{"formula": "W4SSe7", "sg": "Pm, no. 6", "xc": "PBE+D3(BJ)", "mean bond length between the W site and its 6 nearest neighbours [Å]": 2.518}
{"formula": "WSi3O8", "sg": "C2/m", "xc": "PBE", "mean bond length between the W site and its 6 nearest neighbours [Å]": 1.994}
{"formula": "WGeSi2O8", "sg": "C2/m, no. 12", "xc": "PBEsol", "mean bond length between the W site and its 6 nearest neighbours [Å]": 1.972}
{"formula": "W2S3Se", "sg": "Cm, no. 8", "xc": "PBE+D3(BJ)", "mean bond length between the W site and its 6 nearest neighbours [Å]": 2.440}